{"compound": "a-Si3N4 surface at coverages of 4.3 nm⁻² for NH2 and 4.3 nm⁻² for NH", "system": "surface N atom (bonded to 2 H and Si, and to In of the adsorbate; donating an H bond to N; 0.1 Å above the adsorbate-free surface's top heavy atom) beside reacted InMe3 (split into C2H6In (on N) and CH3 (on Si)), coverage 0.86 per nm²", "method": "r2SCAN ΔSCF on r2SCAN+rVV10 geometries", "remark": "its lab check passed, but had no case like this; one small patch, and a learned potential made the glass; the surface is metastable, as it has a lower form; other products may be lower", "N 1s XPS binding energy referred to the vacuum level of the surface before adsorption and calibrated to a single measured peak [eV]": 403.64, "N 1s core-level shift with respect to the substrate line [eV]": 2.62, "initial-state N 1s chemical shift referenced to the substrate signal [eV]": 2.02, "ΔBE_final(N 1s) vs. substrate peak [eV]": 0.60}
{"compound": "α-cristobalite SiO2(101) surface with 4.9 single silanol groups per nm²", "system": "N atom (in C7H11HfN; bonded to 2 C and Hf; accepting an H bond from O) of the adsorbed product of the step O-Hf(C5H5)(NMe2)2* + H → O-Hf(C5H5)(NMe2)* + HNMe2 (earlier: HfCp(NMe2)3 binds at O-H and loses NMe2 as HNMe2), coverage 0.61 per nm²", "method": "PBEsol ΔSCF on r2SCAN+rVV10 geometries", "remark": "its lab check passed, but had no case like this; the product may have lower forms", "N 1s XPS binding energy referred to the vacuum level of the surface before adsorption and calibrated to a single measured peak [eV]": 403.18}